- FH2K3 (Immm), (100) surface, 9.7 Å thick: PBEsol+D3(BJ) (remark: doubtful: it includes the strain energy of another functional's geometry) surface energy 0.50 J/m²
- Br6Ca2Pb (P-31m), (10-10) surface, 6.3 Å thick: hybrid DFT (HSE06) surface energy 0.33 J/m²
- Rb2PdF3Br (Amm2), (110) surface, 7.2 Å film: DFT-PBEsol (remark: doubtful: the cells may differ in a second way, such as a distortion that only some of them made, so their differences needn't come from the stated change) surface energy 0.20 J/m²
- Ni5Si (P-62m), (10-10) surface, 7.3 Å thick: SevenNet-0 (machine-learned potential) surface energy 1.89 J/m²
- Br2Cs (I4/mmm), (110) surface, 13.8 Å thick: MS2 (remark: doubtful: it includes the strain energy of another functional's geometry) surface energy 0.08 J/m²
- Ni7Zr2 (C2/m), (001) surface, 11.9 Å thick: PET-OMat-S (machine-learned potential) surface energy 2.14 J/m²
- CuPtTaZn (F-43m), (110) surface, 13.0 Å thick: DFT-PBEsol surface energy 2.05 J/m²
- Ni3Au2CuSn6 (P-3m1), (10-10) surface, 3.5 Å film: hybrid DFT (HSE06) (remark: doubtful: it includes the strain energy of another functional's geometry) surface energy 0.88 J/m²
- Cd4MnS4Se (I-4), (100) surface, 18.3 Å film: hybrid DFT (HSE06) surface energy 0.75 J/m²
- O6PoPtSr (P312), (11-20) surface, 10.8 Å thick: PET-MAD-S 1.6 (machine-learned potential) surface energy 1.25 J/m²
- CdRbSe2Tl (C2/m), (010) surface, 8.8 Å thick: PBEsol+D3(BJ) (remark: doubtful: it includes the strain energy of another functional's geometry) surface energy 0.52 J/m²
- Cd2MgSTe2 (Imm2), (010) surface, 19.9 Å thick: r2SCAN+D4+SOC (remark: doubtful: it includes the strain energy of another functional's geometry) surface energy 0.35 J/m²
- Ni3V (P6_3/mmc), (10-10) surface, 8.5 Å thick: HISS (remark: doubtful: it includes the strain energy of another functional's geometry) surface energy 2.56 J/m²
- yttrium indate (Pnma), (001) surface, 5.5 Å thick: DFT (r2SCAN) surface energy 1.45 J/m²
- NbMo2Pt (Ama2), (110) surface, 6.1 Å film: DFT-PBEsol surface energy 2.90 J/m²
- holmium vanadate (I4_1/amd), (110) surface, 5.0 Å thick: DFT-PBEsol surface energy 0.63 J/m²
- In2Mg3Ni2 (R-3m), (0001) surface, 13.9 Å thick: DFT (LDA) (remark: doubtful: it includes the strain energy of another functional's geometry) surface energy 1.02 J/m²
- IrSr2Zn (R3m), (11-20) surface, 15.1 Å thick: DFT (r2SCAN) surface energy 0.75 J/m²
- HgZn2S2Se (R3m), (11-20) surface, 3.9 Å film: hybrid DFT (HSE06) surface energy 0.17 J/m²
- Au2BiSn (Pmmn), (001) surface, 7.8 Å thick: DFT (r2SCAN) surface energy 0.39 J/m²
- Se4Ti5 (I4/m), (101) surface, 6.5 Å thick: hybrid DFT (HSE06) (remark: doubtful: it includes the strain energy of another functional's geometry) surface energy 1.37 J/m²
- BCo2Fe (Pnma), (010) surface, 16.3 Å thick: DFT (r2SCAN) surface energy 2.92 J/m²
- titanium(II) selenide (Pnma), (110) surface, 6.0 Å thick: DFT (r2SCAN) surface energy 1.11 J/m²
- Rh2NiZn3 (P-3m1), (10-10) surface, 10.8 Å film: hybrid DFT (HSE06) (remark: doubtful: it includes the strain energy of another functional's geometry) surface energy 2.04 J/m²
- AsRuSe (P2_1/c), (100) surface, 11.2 Å thick: PET-OMat-S (machine-learned potential) surface energy 0.97 J/m²
- GaPt3 (I4/mcm), (101) surface, 4.5 Å thick: r2SCAN+SOC (remark: doubtful: it includes the strain energy of another functional's geometry) surface energy 1.63 J/m²
- Lu2MgO6Ti (P2_1/c), (010) surface, 11.1 Å thick: DFT (r2SCAN) surface energy 1.49 J/m²
- Pt2Si3Ta (Pmc2_1), (010) surface, 9.3 Å thick: hybrid DFT (HSE06) (remark: doubtful: it includes the strain energy of another functional's geometry) surface energy 2.55 J/m²
- antiferroelectric sodium cyanide, (001) surface, 14.6 Å thick: PET-MAD-S 1.6 (machine-learned potential) surface energy 0.51 J/m²
- CoFePt2 (Cm), (010) surface, 5.4 Å thick: EAM (force field) surface energy 2.74 J/m²
- ordered In0.75Ga0.25P0.25As0.75 (P3m1), (11-20) surface, 6.3 Å thick: hybrid DFT (HSE06) surface energy 0.54 J/m²
- MoNi4 (I4/m), (101) surface, 6.0 Å thick: DFT (r2SCAN) surface energy 3.05 J/m²